Zr3Fe7B2 in #166
functional: r2SCAN meta-GGA
field gradient Vzz (B): -0.49 ×10²¹ V/m²
field gradient's asymmetry (B): 0.00
quadrupole coupling size (B): 0.486 MHz
highest NQR line (B): 0.243 MHz

YPt2GeSi in #129
functional: r2SCAN meta-GGA
field gradient Vzz (Y): 1.24 ×10²¹ V/m²
field gradient's asymmetry (Y): 0.00
field gradient Vzz (Ge): -1.24 ×10²¹ V/m²
field gradient's asymmetry (Ge): 0.00
quadrupole coupling size (Ge): 5.90 MHz
highest NQR line (Ge): 0.983 MHz

Ac2Fe2Si2C in #12
functional: r2SCAN meta-GGA
field gradient Vzz (C): -2.58 ×10²¹ V/m²
field gradient's asymmetry (C): 0.08

Sc2SnGe in #11
functional: r2SCAN meta-GGA
field gradient Vzz (Sn): -15.5 ×10²¹ V/m²
field gradient's asymmetry (Sn): 0.29
field gradient Vzz (Ge): 7.71 ×10²¹ V/m²
field gradient's asymmetry (Ge): 0.81
quadrupole coupling size (Ge): 36.5 MHz
highest NQR line (Ge): 5.75 MHz

YWB3 in #11
functional: r2SCAN meta-GGA
field gradient Vzz (Y): 4.47 ×10²¹ V/m²
field gradient's asymmetry (Y): 0.27
field gradient Vzz (W): -10.6 ×10²¹ V/m²
field gradient's asymmetry (W): 0.55

NbON in P21/m
functional: r2SCAN meta-GGA
field gradient Vzz (Nb): 4.05 ×10²¹ V/m²
field gradient's asymmetry (Nb): 0.42
quadrupole coupling size (Nb): 31.4 MHz
highest NQR line (Nb): 5.15 MHz
field gradient Vzz (O): -1.81 ×10²¹ V/m²
field gradient's asymmetry (O): 0.24

Sc11Mg9Ag4 in #65
functional: r2SCAN meta-GGA
field gradient Vzz (Ag): 7.49 ×10²¹ V/m²
field gradient's asymmetry (Ag): 0.63

Ca(HSeO4)2·H2O in #14
functional: r2SCAN+rVV10
field gradient Vzz (Ca): -1.76 ×10²¹ V/m²
field gradient's asymmetry (Ca): 0.61
quadrupole coupling size (Ca): 1.74 MHz
highest NQR line (Ca): 0.358 MHz

RbBiF6 in #148
functional: r2SCAN meta-GGA
field gradient Vzz (Rb): 3.25 ×10²¹ V/m²
field gradient's asymmetry (Rb): 0.00
quadrupole coupling size (Rb): 10.5 MHz
highest NQR line (Rb): 5.25 MHz
field gradient Vzz (Bi): -7.19 ×10²¹ V/m²
field gradient's asymmetry (Bi): 0.00

Ru2Ge in #62
functional: r2SCAN meta-GGA
field gradient Vzz (Ge): 6.76 ×10²¹ V/m²
field gradient's asymmetry (Ge): 0.12
quadrupole coupling size (Ge): 32.0 MHz
highest NQR line (Ge): 5.33 MHz

NbNi2Te2Se in #11
functional: r2SCAN+rVV10
field gradient Vzz (Nb): -3.58 ×10²¹ V/m²
field gradient's asymmetry (Nb): 0.01
quadrupole coupling size (Nb): 27.7 MHz
highest NQR line (Nb): 4.61 MHz
field gradient Vzz (Se): -11.1 ×10²¹ V/m²
field gradient's asymmetry (Se): 0.66

RbGaThBr6 in #163
functional: r2SCAN+rVV10
field gradient Vzz (Br): -6.53 ×10²¹ V/m²
field gradient's asymmetry (Br): 0.63
quadrupole coupling size (Br): 48.8 MHz
highest NQR line (Br): 26.0 MHz